DFT results

[r2SCAN] F-43m GaAs host with zirconium incorporated at 1.56% of the gallium lattice positions (3.4×10²⁰ cm⁻³), periodic array of neutral dopants, at the undoped r2SCAN lattice, no spin-orbit coupling (remark: not checked against measurements; dopant states pin the Fermi level, so the carrier count is an estimate): band center of the minority-spin Zr d impurity band in the conduction band relative to E_VBM = 1.76 eV, E − E_V at the bottom of the minority-spin Zr d conduction-band level = 1.60 eV, E_top of the minority-spin Zr d conduction-band level − E_VBM = 1.90 eV, occupancy of the minority-spin Zr d level in the conduction band = 0.0 %, on-site Zr contribution to the minority-channel Zr d state in the conduction band = 49 %